r2SCAN run on LiAuSn (F-43m) finished: photon-energy span of the optically clear window above the lowest-lying plasmon mode = 0.00 eV, spectral width of the hyperbolic region = 0.00 eV, metric chroma (C*) = 11, perceptual lightness L* = 93, a* value = -3, CIELAB b* = 11
r²SCAN+rVV10 run on Cs3PtAu2 (P63/mmc) finished: photon-energy span of the optically clear window above the lowest-lying plasmon mode = 0.00 eV, spectral width of the hyperbolic region = 0.92 eV, metric chroma (C*) = 5, perceptual lightness L* = 60, a* value = 5, CIELAB b* = 2
r²SCAN+rVV10 run on InTi2Si2N5 (R-3m) finished: photon-energy span of the optically clear window above the lowest-lying plasmon mode = 0.00 eV, spectral width of the hyperbolic region = 1.24 eV, metric chroma (C*) = 18, perceptual lightness L* = 77, a* value = 5, CIELAB b* = 17
r²SCAN+rVV10 run on BaHfAs2 (P63/mmc) finished: photon-energy span of the optically clear window above the lowest-lying plasmon mode = 0.11 eV, spectral width of the hyperbolic region = 0.00 eV, metric chroma (C*) = 9, perceptual lightness L* = 69, a* value = -1, CIELAB b* = 9
r2SCAN run on Sr3Bi4I2 (I4/mmm) finished: photon-energy span of the optically clear window above the lowest-lying plasmon mode = 0.00 eV, spectral width of the hyperbolic region = 2.00 eV, metric chroma (C*) = 18, a* value = -2, CIELAB b* = 18, lowest of the three principal plasma energies = 0.26 eV
r²SCAN+rVV10 run on Rb2Ba2Pt (R-3m) finished: photon-energy span of the optically clear window above the lowest-lying plasmon mode = 0.00 eV, spectral width of the hyperbolic region = 0.00 eV, metric chroma (C*) = 29, perceptual lightness L* = 71, a* value = -4, CIELAB b* = 29
r²SCAN+rVV10 run on SrHf2N3 (P-3m1) finished: photon-energy span of the optically clear window above the lowest-lying plasmon mode = 0.00 eV, spectral width of the hyperbolic region = 0.00 eV, metric chroma (C*) = 39, perceptual lightness L* = 37, a* value = 35, CIELAB b* = -16
r2SCAN run on Sc2Zr3S7 (C2/m) finished: photon-energy span of the optically clear window above the lowest-lying plasmon mode = 0.00 eV, spectral width of the hyperbolic region = 0.00 eV, metric chroma (C*) = 11, perceptual lightness L* = 51, a* value = 10, CIELAB b* = 2
r²SCAN+rVV10 run on Tl2Mg3Cl6 (P-3m1) finished: photon-energy span of the optically clear window above the lowest-lying plasmon mode = 4.73 eV, spectral width of the hyperbolic region = 1.88 eV, metric chroma (C*) = 16, perceptual lightness L* = 67, a* value = 10, CIELAB b* = 13
r²SCAN+rVV10 run on KTlC4 (Immm) finished: photon-energy span of the optically clear window above the lowest-lying plasmon mode = 0.00 eV, spectral width of the hyperbolic region = 1.83 eV, metric chroma (C*) = 13, perceptual lightness L* = 87, a* value = -6, CIELAB b* = 12
r2SCAN run on strontium subnitride (Sr2N) (R-3m) finished: photon-energy span of the optically clear window above the lowest-lying plasmon mode = 0.29 eV, spectral width of the hyperbolic region = 0.84 eV, metric chroma (C*) = 9, perceptual lightness L* = 53, a* value = 2, CIELAB b* = -9
r2SCAN run on ThCr2Si2-type BaPd2As2 finished: photon-energy span of the optically clear window above the lowest-lying plasmon mode = 0.00 eV, spectral width of the hyperbolic region = 0.00 eV, metric chroma (C*) = 10, perceptual lightness L* = 77, a* value = -1, CIELAB b* = 10
r2SCAN run on NaHg (Cmmm) finished: photon-energy span of the optically clear window above the lowest-lying plasmon mode = 0.13 eV, spectral width of the hyperbolic region = 0.27 eV, metric chroma (C*) = 28, perceptual lightness L* = 79, a* value = 26, CIELAB b* = 10
r2SCAN run on Na4Bi2Te (I4/mmm) finished: photon-energy span of the optically clear window above the lowest-lying plasmon mode = 0.11 eV, spectral width of the hyperbolic region = 2.41 eV, a* value = -8, lowest of the three principal plasma energies = 0.25 eV, localised surface plasmon Q factor (−ε1/ε2) for 633 nm light = 2.28, optical reflectance for 633 nm light = 67 %
r²SCAN+rVV10 run on Na7InS3 (P-3m1) finished: photon-energy span of the optically clear window above the lowest-lying plasmon mode = 0.07 eV, spectral width of the hyperbolic region = 0.72 eV, metric chroma (C*) = 25, perceptual lightness L* = 52, a* value = 17, CIELAB b* = 18
r2SCAN run on Li9Cu4Cl7 (Cmmm) finished: photon-energy span of the optically clear window above the lowest-lying plasmon mode = 0.00 eV, spectral width of the hyperbolic region = 1.44 eV, metric chroma (C*) = 17, perceptual lightness L* = 67, a* value = -3, CIELAB b* = 17